Calculated properties

crystal  symmetry  theory  E_form [eV/atom]
zirconium iron nitride Zr4Fe2N  Fd-3m  r2SCAN meta-GGA  -0.6
intermetallic GaSn2  C2/m  r2SCAN meta-GGA  0.2
TiRh4Zn2Ga  P4/mmm  r2SCAN meta-GGA  -0.8
cesium mercury aluminum selenide CsHg2AlSe4  I222  r2SCAN+rVV10  -0.8
KGaAsH  P3m1  r2SCAN meta-GGA  -0.5
intermetallic YNiCu11  C2/m  r2SCAN meta-GGA  -0.1
bismuth manganese indium sulfide BiMnIn2S6  P-1  r2SCAN meta-GGA  -0.6
Na3BrCl2  P-3m1  r2SCAN meta-GGA  -2.0